Q: What does DFT (r2SCAN) give for TiV5Au2 in P-4m2?
A: The resistivity × MFP, worst axis is 19.8 ×10⁻¹⁶ Ω m².

Q: What does DFT (r2SCAN) give for Cu3CoS4 in I-42m, #121?
A: The resistivity × MFP, worst axis is 15.0 ×10⁻¹⁶ Ω m² and the spin polarization of the current is 78 %.

Q: What does DFT (r2SCAN) give for Mg5Pd in P4/mmm?
A: The resistivity × MFP, worst axis is 13.5 ×10⁻¹⁶ Ω m².

Q: What does DFT (r2SCAN) give for Rh2AuIn4 in R-3m, #166?
A: The resistivity × MFP, worst axis is 19.4 ×10⁻¹⁶ Ω m².